DFT results

Task: estimate the PBEsol ΔSCF on r2SCAN+rVV10 geometries result for a surface O atom (bonded to Ga, Zn and In, and to Si of the adsorbate; 1.8 Å below the adsorbate-free surface's top heavy atom) beside intact adsorbed SiF4 on clean a-InGaZnO4 slab (at a coverage of 0.86/nm²) (remark: its lab check passed, but had no case like this; one small patch, and a learned potential made the glass).
Answer: O 1s core-electron binding energy (CEBE) from the adsorbate-free substrate's vacuum level on a scale anchored to one measured line 536.93 eV and O 1s binding energy shift relative to the substrate peak 0.84 eV

Task: estimate the PBEsol ΔSCF on r2SCAN+rVV10 geometries result for an O atom (bonded to H and C, and to Si of the surface) of intact adsorbed EtOH on bare Si(100), with buckled dimers (p(2×2)) (coverage 0.85 per nm²).
Answer: O 1s core-electron binding energy (CEBE) from the adsorbate-free substrate's vacuum level on a scale anchored to one measured line 539.78 eV

Q: What does PBEsol ΔSCF on r2SCAN+rVV10 geometries give for a surface O atom (bonded to 2 H and Hf; donating 2 H bonds to O; 1.3 Å below the adsorbate-free surface's top heavy atom) beside reacted tBuCOOH (split into C5H9O2 (on Hf) and H (on O)) on OH-terminated amorphous HfO2 (6.7 OH nm⁻²) (at a coverage of 0.84/nm²) (remark: its lab check passed, but had no case like this; one small patch, and a learned potential made the glass; other products may be lower)?
A: The O 1s core-electron binding energy (CEBE) from the adsorbate-free substrate's vacuum level on a scale anchored to one measured line is 538.17 eV and the O 1s binding energy shift relative to the substrate peak is 3.66 eV.

Q: What does HSE06 ΔSCF on r2SCAN+rVV10 geometries give for an O atom (in CH3O3S; bonded to S, and to Al of the surface; accepting an H bond from O) of the adsorbed product of the step OH* + MeSO3H → O3SMe* + H2O on hydroxylated α-Al2O3(0001) slab carrying 15.3 bridging OH groups per square nanometer of surface (at a coverage of 0.73/nm²) (remark: its lab check passed, but had no case like this; the product may have lower forms)?
A: The O 1s core-electron binding energy (CEBE) from the adsorbate-free substrate's vacuum level on a scale anchored to one measured line is 536.50 eV and the O 1s binding energy shift relative to the substrate peak is 2.35 eV.

Task: estimate the PBEsol ΔSCF on r2SCAN+rVV10 geometries result for an O atom (in C4CrO4; bonded to C; O-C 1.15 Å; one of 3 alike) of reacted Cr(CO)6 (split into C4CrO4 (on Ir) and 2 × CO (on Ir)) on bare Ir(111) surface (at a coverage of 0.98/nm²) (remark: its lab check passed, but had no case like this; other products may be lower).
Answer: Fermi-referenced O 1s XPS binding energy calibrated to a single measured peak 531.74 eV

Q: What does r2SCAN ΔSCF on r2SCAN+rVV10 geometries give for a surface O atom (bonded to 2 Ru, and to Ge of the adsorbate; 0.5 Å above the adsorbate-free surface's top heavy atom) beside reacted GeCl4 (split into Cl2Ge (on O and Ru) and 2 × Cl (on Ru)) on (2×2)-O_hcp/Ru(0001) at θ_O = 0.25 (at a coverage of 0.99/nm²) (remark: its lab check passed, but had no case like this; other products may be lower)?
A: The Fermi-referenced O 1s XPS binding energy calibrated to a single measured peak is 529.76 eV.

Task: estimate the PBEsol ΔSCF on r2SCAN+rVV10 geometries result for a surface O atom (bonded to Si, and to Sn of the adsorbate; 0.4 Å below the adsorbate-free surface's top heavy atom) beside the adsorbed product of the step O-Sn(NMe2)3* + H → O-Sn(NMe2)2* + HNMe2 (earlier: Sn(NMe2)4 binds at O-H and loses NMe2 as HNMe2) on α-cristobalite SiO2(101) surface with 4.9 single silanol groups per nm² (at a coverage of 0.61/nm²) (remark: its lab check passed, but had no case like this; the product may have lower forms).
Answer: O 1s core-electron binding energy (CEBE) from the adsorbate-free substrate's vacuum level on a scale anchored to one measured line 536.40 eV and O 1s binding energy shift relative to the substrate peak -1.55 eV

Q: What does r2SCAN ΔSCF on r2SCAN+rVV10 geometries give for an O atom (in CO2; bonded to C, and to Si of the surface) of reacted CO2 (turned into CH2NO2 (with NH2 from the slab, on Si)) on Si3N4 (amorphous, 4.3 NH2 + 4.3 NH per nm²) (at a coverage of 0.86/nm²) (remark: its lab check passed, but had no case like this; one small patch, and a learned potential made the glass; the surface is metastable, as it has a lower form; other products may be lower)?
A: The O 1s core-electron binding energy (CEBE) from the adsorbate-free substrate's vacuum level on a scale anchored to one measured line is 537.04 eV.

Task: estimate the r2SCAN ΔSCF on r2SCAN+rVV10 geometries result for an O atom (in C5H7O2; bonded to C, and to 2 Zr of the surface) of reacted acetylacetone (enol) (split into C5H7O2 (on Zr) and H (on O)) on hydroxylated monoclinic ZrO2(-111), with 4.5 bridging OH per nm² (coverage 0.75 per nm²) (remark: its lab check passed, but had no case like this; other products may be lower).
Answer: O 1s core-electron binding energy (CEBE) from the adsorbate-free substrate's vacuum level on a scale anchored to one measured line 536.46 eV, O 1s binding energy shift relative to the substrate peak 1.80 eV, O 1s CLS in the initial-state approximation, relative to the substrate peak 1.17 eV and final-state term of ΔE_B(O 1s) relative to the substrate peak 0.63 eV

Task: estimate the RPBE ΔSCF on r2SCAN+rVV10 geometries result for an O atom (in C2H5O; bonded to C, and to 3 Mo of the surface) of reacted Si(OEt)4 (split into C6H15O3Si (on Mo and O) and C2H5O (on Mo)) on half-monolayer (2×1) phase of O in triply coordinated sites on Mo(110) (at a coverage of 0.89/nm²) (remark: its lab check passed, but had no case like this; other products may be lower).
Answer: Fermi-referenced O 1s XPS binding energy calibrated to a single measured peak 531.93 eV

Task: estimate the LAK ΔSCF on r2SCAN geometries result for an O atom (bonded to 2 Ti at 2.02 to 2.19 Å and 2 Zr at 2.14 to 2.23 Å; 1.6 Å into the orthorhombic Hf0.5Zr0.5O2 from the electrode's outer plane that the polarization points away from) in a stack of TiN(111)/o-Hf0.5Zr0.5O2/TiN(111) capacitor with 5.6 excess O atoms/nm² (remark: atoms' shifts narrowly missed their lab check; one small model of the interface; the oxide has a head-to-head domain wall; the oxide's binding energies are probably too high).
Answer: XPS binding energy of O 1s with respect to the Fermi level, calibrated to a single experimental line 530.56 eV

Task: estimate the PBEsol ΔSCF on r2SCAN+rVV10 geometries result for an O atom (bonded to C and Ni; one of 2 alike) of gaseous bis(1-dimethylamino-2-propoxo)nickel (Ni(dmap)2) (isolated molecule) (remark: its lab check passed, but lacked some of these elements).
Answer: E_B(O 1s) (E_vac = 0, calibrated to one experimental line) 535.35 eV and O 1s BE shift from O with 2 bonded H neighbors in H2O vapor -4.55 eV

Q: What does HSE06 ΔSCF give for the mean line of the regular O atoms inside the amorphous InGaZnO4 in a stack of amorphous InGaZnO4 capped with amorphous HfO2 (remark: one small model of the interface)?
A: The binding energy (BE) of oxygen 1s electrons referred to the top of the valence band of amorphous InGaZnO4, calibrated using one measured line is 527.84 eV.

Q: What does r2SCAN ΔSCF on HSE06 geometries give for the mean line of the regular O atoms inside the amorphous InGaZnO4 in a stack of amorphous SiO2 on amorphous InGaZnO4 (remark: one small model of the interface)?
A: The binding energy (BE) of oxygen 1s electrons referred to the top of the valence band of amorphous InGaZnO4, calibrated using one measured line is 528.65 eV.

Task: estimate the HSE06 ΔSCF result for the mean line of the regular O atoms inside the amorphous SiO2 in a stack of amorphous SiO2 capped with amorphous HfO2 (remark: one small model of the interface; includes this model's interface dipole).
Answer: binding energy (BE) of oxygen 1s electrons referred to the top of the valence band of amorphous HfO2, calibrated using one measured line 529.28 eV

Task: estimate the r2SCAN ΔSCF on r2SCAN+rVV10 geometries result for an O atom (in MoO2; bonded to Mo, and to 2 Al of the surface; one of 2 alike) of the adsorbed product of the step MoO2Cl* → MoO2* + Cl* (earlier: MoO2Cl2 dissociates at its bond to Cl) on bare Al(111) surface (at a coverage of 0.91/nm²) (remark: its lab check passed, but had no case like this; the product may have lower forms).
Answer: Fermi-referenced O 1s XPS binding energy calibrated to a single measured peak 530.17 eV